DFT results

MoSiGe in P3_212
functional: PBEsol
heat of formation: -0.37 eV/atom